Simulation summary

W [#229] by RPBE → electronic DOS in a window of about ±0.2 eV centered on the Fermi energy 0.442 states/eV per atom, average band velocity magnitude at E$_{F}$ 8.171 10⁵ m/s
hcp Cu, (0001) slab, 12.3 Å slab by DFT-PBEsol → surface energy σ 1.60 J m⁻²; vs lab value: Cu (fcc, Fm-3m): mean surface energy = 1.7 J/m²
6R-PbI2 [R-3m], sheet, 2 layers by DFT (LDA) → electron affinity χ 4.24 eV
ZnMgO$_{2}$ [#65] by HSE06@PBE → theoretical E$_{gap}$ 3.66 eV; vs lab value: Mg0.5Zn0.5O (alloy): band gap = 4.5 eV (film, metastable solid solution)
SrLi$_{4}$P$_{2}$ [#166] by PBE0@PBE → theoretical smallest valence-to-conduction band gap at the same k-point 3.209 eV
CdP2 [I4122] by DFT-PBEsol → theoretical E$_{gap}$ 0.70 eV; vs lab value: CdP2 (phase not stated): band gap = 2.02 eV
Ga$_{3}$InP$_{2}$As$_{2}$ [#8], (010) slab, 10.0 Å slab by DFT-PBEsol → surface energy σ 0.72 J m⁻²
Pt3Sn [Cmmm], As substituting for Sn, under -1.5% of biaxial strain in the (110) plane, 1 in 8 by DFT-PBEsol → electronic DOS in a window of about ±0.4 eV centered on the Fermi energy 0.435 states/eV per atom